Calculated properties

NaHFCl (R3m), (11-20) surface, 8.1 Å thick layer | PW91 | CBM depth below vacuum: 2.02 eV
PtZrS2Se2, 2D sheet | PBEsol (remark: doubtful) | CBM depth below vacuum: 5.23 eV
InGaN2, (010) film, about 12 Å thick (on the ordered crystal's own axes), with Y for the outermost In | PBEsol | CBM depth below vacuum: 2.33 eV
ordered AlP0.5As0.5 (R3m), (11-20) surface, 15.8 Å thick layer | HSEsol | CBM depth below vacuum: 4.30 eV
zinc monoselenide, (11-20)-oriented film, thickness ≈ 8 Å, Te substituted for the outermost Se | PBE+D3(BJ) | CBM depth below vacuum: 3.37 eV
ordered In0.5Ga0.5Se, 2D sheet | PBE0@PBE | CBM depth below vacuum: 3.75 eV
RbCsGeF6 (F-43m), (110) surface, 12.7 Å thick layer | LDA | CBM depth below vacuum: 2.75 eV
HgZn3S4 (P3m1), (11-20) surface, 9.6 Å film | PBEsol | CBM depth below vacuum: 4.13 eV
Ga3AlP2As2 (R3m), (11-20) surface, 3.9 Å film | LDA | CBM depth below vacuum: 3.90 eV
α-cristobalite SiO2 (P43212), (001) surface, 15.5 Å film | LDA | CBM depth below vacuum: 4.41 eV [expt.: SiO2 (phase not stated): electron affinity 0.9 eV]
ordered Hf0.5Zr0.5O2 (P2_1/m), (010) surface, 7.1 Å thick layer | HSE06 | CBM depth below vacuum: 1.75 eV
In3P2As (Imm2), (010) surface, 12.6 Å film | HSE06@PBE | CBM depth below vacuum: 4.06 eV
ordered Al0.75Ga0.25N, 2D sheet | PBEsol | CBM depth below vacuum: 2.54 eV
ordered GaTe0.5Se0.5 (R3m), 2D sheet, N = 3 layers | PBE+D3(BJ) (remark: doubtful) | CBM depth below vacuum: 3.90 eV
ordered In0.5Ga0.5Te, Ge atom occupying a Ga lattice site (Ge(Ga)) in a sheet, with 11.1% germanium | HSEsol | CBM depth below vacuum: 4.38 eV
ordered Ge0.5Si0.5O2 (P-42_1m), (100) surface, 4.3 Å thick layer | PBEsol | CBM depth below vacuum: 5.49 eV
tetragonal bismuth(III) oxychloride (P4/nmm), 2D sheet, N = 3 layers | r2SCAN+D4 | CBM depth below vacuum: 4.75 eV
In6Te3Se2S (Cm), 2D sheet, N = 2 layers | r²SCAN (remark: doubtful) | CBM depth below vacuum: 4.13 eV
BaPI (Cc), (010) surface, 5.1 Å thick layer | PBE (remark: doubtful: the cells may differ in a second way, such as a distortion that only some of them made, so their differences needn't come from the stated change) | CBM depth below vacuum: 2.65 eV
h-BN-type magnesium monoxide, (11-20) surface, 5.3 Å thick layer | PBE | CBM depth below vacuum: 2.39 eV [expt.: MgO (rocksalt, Fm-3m): electron affinity 0.85 eV (300 K)]
CuI (P3m1), sheet, 1 layer | HSE06 | CBM depth below vacuum: 2.29 eV [expt.: CuI (F-43m): electron affinity 3 eV]
lithium selenoindate (Pna2_1), (010) surface, 12.6 Å thick layer | r²SCAN | CBM depth below vacuum: 4.00 eV
ordered Mg0.5Zn0.5O (R3m), (11-20) surface, 9.7 Å thick layer | HSE06@PBE | CBM depth below vacuum: 3.37 eV
In4TeSSe2 (Cm), sheet, 1 layer | PBE+D4 (remark: doubtful) | CBM depth below vacuum: 4.63 eV